Ga5AlP3As3 (Cm) by GGA-PBEsol → minimum first-shell distance around Ga 2.357 angstrom, d_max from Ga to its first coordination shell 2.449 angstrom
AlInSeTe2, sheet, on the lattice of SbInSeTe2 by GGA-PBE (remark: doubtful) → electronic density of states near the Fermi level (within about 0.2 eV) 0.253 states/eV per atom
Hf3Zr4C2N5 (I4mm), (001)-plane biaxial strain: -0.8% by PET-MAD-S 1.6 (machine-learned potential) → E_strain 2.728 meV atom⁻¹, mean in-plane stress (negative in compression) -4.548 GPa
FePb2TaS6 (Fm-3m) by r²SCAN → net magnetic moment μ 0.5 Bohr magnetons per atom
Ga2Al2P3As (Pm), +1.2% biaxial strain in the (100) plane by GGA-PBEsol → lowest zone-center optical phonon frequency (negative if imaginary) 74.64 1/cm
ScAl3O6 (R3), +1.2% uniaxial strain along [0001] by MACE-MPA-0 (machine-learned potential) → lowest zone-center optical phonon frequency (negative if imaginary) 223.6 1/cm
MnPtNi6 (Fm-3m) by WC → calculated band-gap energy 0.0 eV
Pb3SnS2Se2 (Pmmm), -1% axial strain in the [100] direction by revPBE → atomic volume 29 Å³/atom
antiperovskite ZnCNi3, (001)-plane biaxial strain: +1% by DFT-LDA → electronic density of states near the Fermi level (within about 0.2 eV) 0.805 states/eV per atom, E_strain 2.957 meV atom⁻¹, mean in-plane stress (negative in compression) 4.583 GPa
ordered BiSbS0.5Te2.5, freestanding sheet by GGA-PBE (remark: doubtful) → ionization potential (IP) 5.4 eV
SnSi2Ge3 (Cc) by revPBE → harmonic mean of the directional hole effective masses 0.067 m₀, energy relative to the Imm2 ordering -2.742 meV atom⁻¹
MgS (P6_3mc), (0001)-plane biaxial strain: -2.4% by PET-OMAD-S+D3(BJ) (machine-learned potential) → E_strain 7.281 meV atom⁻¹, mean in-plane stress (negative in compression) -2.306 GPa